Simulation summary

We ran HSE on interstitial H in a stack of amorphous HfO2 between TiN(001) electrodes (8.6 Å from the electrode's outer plane at interface 1, in the amorphous HfO2, 8.6×10¹³ per cm²) (remark: one site in one model; only one void was searched; not checked against measurements) and found that its formation energy at the electrode's Fermi level (against H2 molecules) is 0.56 eV.